With GGA-PBEsol, we obtain for the (101) surface of ScNi2Ge3 (space group I4/mmm) (7.7 Å film) an E<sub>surf</sub> of 1.59 J/m2.